Calculated properties

At the r2SCAN+D3(BJ)-ATM level, InO8Sc3Sr2 in Cm, monoclinic (remark: doubtful: it includes the strain energy of another functional's geometry) shows an alloy formation enthalpy from the Cmcm parent compounds SrSc2O4 and SrIn2O4 of 8.639 meV per atom.